Simulation summary

Formula  Symmetry  System  Method  Remark  Result
one Pd atom on free-standing monolayer h-BN with a six-atom hole (one ring) whose 6 rim atoms each carry one H  -  -  r2SCAN+rVV10  not checked against measurements; leaving the opening costs more  through-sheet diffusion barrier from where the atom lands 0.02 eV
a shorted capacitor of wurtzite AlN (0001) between O-ended RuO2(100) electrodes  -  8 cation planes thick, rutile RuO2 strained to fit the film, single domain  PBEsol on r2SCAN+rVV10 geometries  the same calculation in r2SCAN+rVV10 missed its lab check; an electrode reconstructed; an interface reacted; includes any change in the interface's bonding  electron barrier change ΔΦn upon polarization switching (away from the electrode minus toward it) 1.32 eV
TaN  P-6m2  W solute, chemical potentials bounded by the elemental phases or spontaneous vacancy formation, competing compounds not considered  optB86b-vdW on r2SCAN geometries  the same calculation in r2SCAN missed its lab check  activation energy for Ta-vacancy-mediated diffusion at equilibrium under Ta-rich conditions, referenced to the most stable site 7.24 eV; equilibrium activation energy for diffusion by the Ta vacancy mechanism, relative to its most stable site (N-rich limit) 4.57 eV
amorphous MoO3 with 4.1 OH per nm² (a model of molybdenum's native oxide)  -  reaction Si(nPr)(OMe)3 → Si(nPr)(OMe)2* + OMe* (Si(nPr)(OMe)3 = trimethoxy(propyl)silane), 1.46 nm² cell  HSE06-D3(BJ)//r2SCAN+rVV10  not checked against measurements; one patch of a glass that a learned potential made  ΔE, separated reactants → adsorbed products -1.39 eV
amorphous HfO2 surface with an OH density of 6.7 nm⁻²  -  reaction C4H10N* + H2O → BuNH2 + OH* at a full inhibitor layer of butylamine (bound by BuNH2 + OH* → C4H10N* + H2O; 4.2 per nm²), 1.19 nm² supercell  HSE06-D3(BJ)//r2SCAN+rVV10  r2SCAN+rVV10 missed its lab check on layers' densities and losses; a higher saddle may lie on the way; a lower path may exist; an unconfirmed saddle; one patch of a glass that a learned potential made  barrier height measured from the adsorbed state 1.00 eV; energy of the transition state with respect to the separated reactants 0.21 eV
Cu  Fm-3m  free-standing 1.27 nm diameter [111] nanowire, 69 atoms per repeat  PBEsol on rescaled r2SCAN geometries  not checked against measurements  E − E_bulk per atom at 0 K 0.445 eV per atom; excess energy normalized by the nominal surface area at 0 K 2.00 J m-2
the gas-phase reaction BiH2(NiPr2) → BiH2(NHiPr) + propene  -  -  ωB97M-V//PBE0-D3(BJ)  not checked against measurements  enthalpy of reaction at 298 K 62.3 kJ/mol; Gibbs free energy of reaction at 298 K and 1 bar 6 kJ/mol; Gibbs free energy of reaction at 500 K and 1 bar -33 kJ/mol; Gibbs free energy of reaction at 700 K and 1 bar -72 kJ/mol
B at the Cu(111)/TiN(111) coincidence interface with N-terminated TiN  -  most stable site, solute coverage 1 atom per 0.66 nm², 4:3 coincidence cell, 30° rotation, TiN strained -2.4% and -2.4%  r²SCAN  an idealized interface, with no sites tried inside the TiN  smallest B-N spacing around the B solute 1.50 Å; Bader charge on the B solute atom 2.05 e; Voronoi cell volume of the B solute 7.9 Å^3